First-principles data

hexagonal BN, missing boron atom paired with magnesium replacing boron, at the experimental lattice parameters, charge state -2 by DFT (r2SCAN) → Bader charge of N (one atom 1.3 Å from the defect's centre) -2.19 e, Bader charge of N (one atom 1.7 Å from the defect's centre) -1.33 e, Bader charge of B (one atom 1.8 Å from the defect's centre) 2.20 e, Bader charge of B (one atom 2.2 Å from the defect's centre) 2.21 e, Bader charge of N (one atom 2.3 Å from the defect's centre, the lower in value of 2 sorts there) -2.19 e, Bader charge of N (one atom 2.3 Å from the defect's centre, the higher in value of 2 sorts there) -1.52 e